{"formula": "CaF2-type CoSi2", "xc": "DFT-r2SCAN", "spectral bandwidth of optical hyperbolicity [eV]": 0.00, "chroma C*": 13, "CIE L*": 57, "CIE a*": 3, "b*": -13, "lowest of the three principal plasma energies [eV]": 6.55}